1. monostrontium ruthenate(001) surface (Pnma), 11.1 Å film: r2SCAN computed band gap 0.00 eV; vs lab value: bulk SrRuO3 (Pnma): band gap 0 eV (a metal, no gap)
2. B2 CoFe (Pm-3m), (110) surface, 7.9 Å film: PBEsol work function 4.99 eV
3. W6C5 (C2/m): PET-MAD-S 1.6 (machine-learned potential) energy of formation 0.12 eV/atom
4. BaPtSi, (001) film, about 10 Å thick (on the ordered crystal's own axes), with Ge for the outermost Pt: LDA density of states within about 0.2 eV of the Fermi level 0.501 states/eV per atom
5. In4SbP3 (P-43m): LDA energy of formation -0.13 eV/atom
6. Mn3Ge(111) surface (Pm-3m), 8.3 Å film: PBEsol net moment 1.39 μB/atom
7. SnZrSrBaO6 (P42/mmc): MACE-MPA-0 (machine-learned potential) energy of formation -2.85 eV/atom
8. Ni3Ru(100) surface (Pmmn), 8.2 Å film: PBEsol mean distance to the nearest neighbour 2.459 Å, distance between the film's outermost nuclei 6.103 Å, shortest distance between two atoms 2.437 Å
9. zinc-blende SiGe (F-43m), (110) surface, 4.0 Å film, hydrogen-capped: r2SCAN electron affinity 2.70 eV
10. ZnHg4Se5 (Cm), neutral missing Se atom (v_Se) (site 2 of 5), 30-atom cell: PBEsol mean outward shift of the defect site's first shell of neighbours -0.172 Å, largest shift of a host atom 1.940 Å
11. hexagonal SnNi3: PBEsol (remark: doubtful) density of states within about 0.2 eV of the Fermi level 0.581 states/eV per atom
12. SnSi5 (P2/m), Bi on the Sn site (Bi_Sn), 1 in 4: PBE substitution energy 0.92 eV
13. NiCo4Fe5(110) surface (P4/mmm), 5.9 Å film: EAM (force field) surface energy 1.72 J/m2
14. Si4Sn3Ge (P-43m): PBEsol bulk modulus 65 GPa
15. RbCsF2 (P4/mmm): PBEsol density 4.355 g/cm³, mean distance to the nearest neighbour 2.899 Å, mean distance from Rb to its 6 nearest neighbours 2.902 Å, mean distance from Cs to its 6 nearest neighbours 2.902 Å
16. GeSi2 (P1), Sb substituting for Ge (next to 1 Ge and 3 Si), 1 in 8: r2SCAN (remark: doubtful: it includes the strain energy of another functional's geometry) substitution energy 1.07 eV
17. Co2EuAs2(101) surface (I4/mmm), 11.1 Å film: PBEsol mean distance to the nearest neighbour 2.395 Å, distance between the film's outermost nuclei 10.17 Å, shortest distance between two atoms 2.199 Å
18. Mo3Se2S4, neutral Se vacancy in a sheet, 36-atom cell: vdW-DF2 computed widest gap near the Fermi level 0.974 eV, computed gap between filled and empty levels 0.974 eV
19. α-quartz silicon(IV) oxide(0001) surface (P3221), 7.3 Å film: SevenNet-l3i5 (machine-learned potential) surface energy 2.19 J/m2; vs lab value: SiO2 (quartz, P3121): mean surface energy 0.78 J/m² (powder)
20. ZnCdMgTe3 (P63mc): PBEsol mean electron mass 0.10 m_e
21. In2V2O3S3 (C2): PBE lattice constant a 10.82 Å, lattice constant b 5.761 Å, lattice constant c 6.269 Å, β of the conventional cell 119.3 °
22. Ag8O3F (P-3m1): SevenNet-l3i5 (machine-learned potential) shear modulus (Hill average) 26.78 GPa, Young's modulus (Hill average) 73.96 GPa, elastic constant C11 132.5 GPa, elastic constant C12 78.21 GPa, elastic constant C13 85.47 GPa, elastic constant C33 181.2 GPa
23. Sn2Cu3Ni3 (P-6m2), Co on the Cu site (Co_Cu), 11.1% Co: PBEsol lattice constant a 5.323 Å, lattice constant c 4.223 Å, mean distance from the doped site to its 12 nearest neighbours 2.619 Å, change in volume per atom -0.745 %
24. MnLi2O2F(010) surface (Cc), 4.4 Å film: LDA+U (remark: doubtful: it includes the strain energy of another functional's geometry) surface energy 1.79 J/m2